DFT results

## RuAl (Pm$\bar{3}$m, no. 221), Cl at the Al position
LAK + defect scattering theory results
remark: not checked against measurements
dilute-limit defect resistivity per at.%: 4.02 μΩ cm per at.%

## CoSi$_2$ (Fm$\bar{3}$m, no. 225), C at the Co position
r2SCAN + defect scattering theory results
remark: not checked against measurements
dilute-limit defect resistivity per at.%: 11.4 μΩ cm per at.%

## Cu (Fm$\bar{3}$m, no. 225), substitutional Ta
LAK + defect scattering theory results
dilute-limit defect resistivity per at.%: 14.9 μΩ cm per at.%

## W (Im-3m), Ar on W's site
r2SCAN + defect scattering theory results
remark: spin-orbit coupling would change it
dilute-limit defect resistivity per at.%: 12.2 μΩ cm per at.%